First-principles data

compound	space group	theory	formation energy from the elements [eV/atom]	experiment
wadeite-type K2Si4O9	-	vdW-DF3-opt2	-2.79	K2Si4O9 (phase not stated): formation enthalpy = -2.982 eV/atom (298 K)
InI	Cmcm	rVV10	-0.53	formation enthalpy = -116.3 kJ/mol, or -0.6027 eV/atom (298 K)